Calculated properties

## Na3ScCl6 (space group P21/c)
r2SCAN meta-GGA results
C46: -0.8 GPa

## V4W (space group R-3m)
r2SCAN meta-GGA results
C11: 278 GPa
C12: 158 GPa
C13: 150 GPa
C33: 216 GPa
C44: 68.8 GPa
C14: 18.8 GPa

## C$_{11}$H$_{18}$O$_3$S$_2$ (space group C2)
r2SCAN+rVV10 results
C11: 21.5 GPa
C12: 6.2 GPa
C13: 7.5 GPa
C22: 24.2 GPa
C23: 5.4 GPa
C33: 18.0 GPa

## Zr$_3$C$_2$ (space group Fddd)
r2SCAN meta-GGA results
C44: 119 GPa
C55: 96.1 GPa
C66: 120 GPa

## Y2MnF8 (space group C2/m)
r2SCAN+U results
C11: 92.3 GPa
C12: 79.2 GPa
C13: 59.6 GPa
C22: 229 GPa
C23: 109 GPa
C33: 145 GPa

## peretaite (CaSb$_4$O$_4$(SO$_4$)$_2$(OH)$_2$·2H$_2$O)
r2SCAN+rVV10 results
C44: 29.7 GPa
C55: 13.2 GPa
C66: 13.7 GPa
C15: -3.9 GPa
C25: -2.9 GPa
C35: -6.5 GPa

## Ru$_2$ZrSc (space group Fm$\bar{3}$m)
r2SCAN meta-GGA results
C11: 334 GPa
C12: 98.5 GPa
C44: 65.0 GPa

## Sc3MnSi3 (space group C2/m)
r2SCAN meta-GGA results
C44: 89.4 GPa
C55: 62.1 GPa
C66: 84.8 GPa
C15: -4.4 GPa
C25: -6.2 GPa
C35: 4.9 GPa